DFT (PBE) run on tetragonal TiBaO3, neutral missing O atom (VO) (next to 2 Ti), calculated in a cell of 30 atoms finished: mean outward shift of the defect site's first shell of neighbours = 0.105 Å, largest shift of a host atom = 0.115 Å
DFT (PBEsol) run on MoW2Si6 (Fmmm) finished: density of states within about 0.4 eV of the Fermi level = 0.128 states/eV per atom
r2SCAN meta-GGA run on ordered InTe0.5Se0.5, As-on-Te substitution (AsTe) in a sheet, substituted fraction x = 1/9 (remark: doubtful: it includes the strain energy of another functional's geometry) finished: substitution energy = 1.47 eV
DFT (PBEsol) run on ZrSiC2 (P6_3mc), (10-10) slab, thickness t = 8.5 Å finished: electron affinity = 2.95 eV
PET-MAD-S 1.6 (machine-learned potential) run on ZnHgCdMgS4 (P3) finished: energy of formation = -0.92 eV per atom
DFT (PBE) run on Al3Ni (P2_1/m) (remark: doubtful: it includes the strain energy of another functional's geometry) finished: energy of formation = -0.25 eV per atom [experiment: Al3Ni (ε, Pnma): formation enthalpy -150.7 kJ/mol, or -0.3905 eV/atom]
DFT (PBEsol) run on Al2Ru3Nb (Cmmm), neutral Nb-on-Ru antisite (NbRu) (14-fold site), calculated in a cell of 24 atoms finished: density of states within about 0.4 eV of the Fermi level = 0.375 states/eV per atom
PBE+D3(BJ) run on beta-MgCl2 finished: elastic constant C44 = 4.89 GPa, Poisson's ratio (Hill average) = 0.258